tetragonal TaVGe in I4/mmm
functional: LDA
volume: 14.7 Å³ per atom